DD-RSH-CAM gives a palladium-for-gallium substitution (PdGa) in luzonite Ga₃AlAs₄ (ordered alloy) an upper limit of the stable charge-state range of 1 e and a minimum stable charge state of -2 e.
HSE06 gives a copper-for-indium substitution (CuIn) in InP (remark: this method missed its lab check) an upper limit of the stable charge-state range of 0.00 e and a minimum stable charge state of -2 e.
HSE06 predicts that a cerium-for-hafnium substitution (CeHf) in HfZrO₄ (P1̄) (ordered alloy) (remark: a further charge may be stable; not checked against measurements) has an upper limit of the stable charge-state range of 0.00 e and a minimum stable charge state of -1 e.
DD-RSH-CAM gives an yttrium-for-titanium substitution (YTi) in rhombohedral BaTiO₃ (remark: this method missed its lab check) an upper limit of the stable charge-state range of 1 e and a minimum stable charge state of -1 e.
r2SCAN+rVV10 with HSE06 band edges gives a cadmium-for-arsenic substitution (CdAs) in monoclinic As₂Se₃ (P2₁/c) (4e Wyckoff site, 3 Se neighbours, mean distance 2.42 Å) (remark: a charge may not be stable; this method missed its lab check) an upper limit of the stable charge-state range of 3 e.
r2SCAN+rVV10 with HSE06 band edges predicts that interstitial silver (Agᵢ) in 3R-MoS₂ (remark: a lower state may be missing) has an upper limit of the stable charge-state range of 1 e and a minimum stable charge state of 0.00 e.
r2SCAN+rVV10 with HSE06 band edges predicts that interstitial phosphorus (Pᵢ) in MgZnSe₂ (P4̄m2) (ordered alloy) (remark: a lower state may be missing; the guest may have taken a host atom's site; a further charge may be stable) has an upper limit of the stable charge-state range of 3 e.
r2SCAN with HSE06 band edges predicts that a phosphorus-for-zinc substitution (PZn) in MgZnO₂ (Pmc2₁) (ordered alloy) (remark: a further charge may be stable) has an upper limit of the stable charge-state range of 3 e and a minimum stable charge state of 1 e.
HSE06 gives a cadmium-for-germanium substitution (CdGe) in alpha-GeSe (Pnma) an upper limit of the stable charge-state range of 0.00 e.
r2SCAN with HSE06 band edges gives a gadolinium-for-lithium substitution (GdLi) in ferroelectric LiNbO₃ (remark: a further charge may be stable) an upper limit of the stable charge-state range of 2 e and a minimum stable charge state of 1 e.
DD-RSH-CAM predicts that an arsenic-for-zinc substitution (AsZn) in zinc-blende ZnS (F4̄3m) has an upper limit of the stable charge-state range of 3 e.
DD-RSH-CAM predicts that Mg on Sn's site in Zn2SnO4 (P4122) (remark: the carriers may be the host's own; a charge may not be stable) has an upper limit of the stable charge-state range of 2 e.
HSE06 gives Pb on Sb's site in stibnite Sb2S3 (Pnma) (on the 4c site with 6 S neighbours at a mean 2.84 Å) (remark: not checked against measurements) an upper limit of the stable charge-state range of 1 e and a minimum stable charge state of -1 e.
DD-RSH-CAM gives a substitutional Pd impurity at the Dy site in cubic dysprosium(III) oxide (at the 8a Wyckoff position with 6 O nearest neighbours, average distance 2.28 Å) (remark: the carriers may be the host's own; a charge may not be stable; a further charge may be stable) an upper limit of the stable charge-state range of 3 e.
r2SCAN with HSE06 band edges predicts that a tellurium-for-phosphorus substitution (TeP) in GaP (remark: this method missed its lab check) has an upper limit of the stable charge-state range of 1 e and a minimum stable charge state of 0.00 e.
r2SCAN with HSE06 band edges predicts that a silver-for-aluminum substitution (AgAl) in Al₈SbAs₇ (F4̄3m) (ordered-alloy host, Wyckoff position 16e, coordinated by 4 As atoms (mean bond length 2.48 Å)) (remark: a further charge may be stable) has an upper limit of the stable charge-state range of 0.00 e and a minimum stable charge state of -2 e.
DD-RSH-CAM gives a cadmium-for-magnesium substitution (CdMg) in normal spinel MgAl₂O₄ an upper limit of the stable charge-state range of 1 e and a minimum stable charge state of -1 e.
HSE06 gives interstitial platinum (Ptᵢ) in rutile MgF₂ (remark: a further charge may be stable; a lower state may be missing; the carriers may be the host's own; a charge may not be stable; this method missed its lab check) an upper limit of the stable charge-state range of 4 e.
r2SCAN with HSE06 band edges predicts that vanadium (V, which isn't a vacancy) on B's site in zinc-blende BP (F-43m) (remark: a charge may not be stable; this method missed its lab check) has an upper limit of the stable charge-state range of 1 e and a minimum stable charge state of 0.00 e.
DD-RSH-CAM gives a bromine-for-oxygen substitution (BrO) in rhombohedral YOF (R3̄m) (remark: the carriers may be the host's own; a further charge may be stable; this method missed its lab check) an upper limit of the stable charge-state range of 1 e.
DD-RSH-CAM predicts that a cadmium-for-hafnium substitution (CdHf) in CdI2-type HfS₂ (remark: a further charge may be stable) has an upper limit of the stable charge-state range of 0.00 e and a minimum stable charge state of -2 e.
r2SCAN with HSE06 band edges gives Cr on In's site in InAlP2 (P-4m2) (remark: this method missed its lab check) an upper limit of the stable charge-state range of 1 e.
r2SCAN with HSE06 band edges gives Gd on Al's site in Al7BN8 (Cm) (an ordered alloy, on the 4b site with 4 N neighbours at a mean 1.90 Å) (remark: a further charge may be stable) an upper limit of the stable charge-state range of 2 e.
DD-RSH-CAM predicts that Bi on Te's site in trigonal Te (P3121) (remark: this method missed its lab check) has an upper limit of the stable charge-state range of 0.00 e and a minimum stable charge state of -1 e.
DD-RSH-CAM predicts that interstitial Li in wurtzite InN (P63mc) (remark: a lower state may be missing; this method missed its lab check) has an upper limit of the stable charge-state range of 1 e and a minimum stable charge state of 0.00 e.
HSE06 predicts that a barium-for-tungsten substitution (BaW) in WO₃ (P2₁/c) (remark: a further charge may be stable) has an upper limit of the stable charge-state range of 0.00 e and a minimum stable charge state of -4 e.
HSE06 predicts that a tin-for-indium substitution (SnIn) in InAl₃As₄ (P4̄3m) (ordered alloy) (remark: this method missed its lab check) has an upper limit of the stable charge-state range of 1 e.
DD-RSH-CAM predicts that a barium-for-gallium substitution (BaGa) in Ga₃AlP₄ (P4̄3m) (ordered alloy) (remark: this method missed its lab check) has an upper limit of the stable charge-state range of 1 e and a minimum stable charge state of -1 e.
DD-RSH-CAM gives Ti on Zn's site in Zn4SeS3 (P-43m) (an ordered alloy) (remark: this method missed its lab check) an upper limit of the stable charge-state range of 2 e and a minimum stable charge state of 0.00 e.
HSE06 gives a lithium-for-aluminum substitution (LiAl) in Al₄Sb₃As (P4̄3m) (ordered alloy) (remark: a further charge may be stable) an upper limit of the stable charge-state range of 0.00 e and a minimum stable charge state of -2 e.
DD-RSH-CAM predicts that a gold-for-lead substitution (AuPb) in galena (PbS) (Fm3̄m) (remark: this method missed its lab check) has an upper limit of the stable charge-state range of 0.00 e and a minimum stable charge state of -1 e.
r2SCAN+rVV10 with HSE06 band edges predicts that As on Te's site in Bi3SbTe6 (R-3m) (an ordered alloy, on the 6c site with 3 Bi neighbours at a mean 3.07 Å) (remark: this method missed its lab check) has an upper limit of the stable charge-state range of 0.00 e and a minimum stable charge state of -1 e.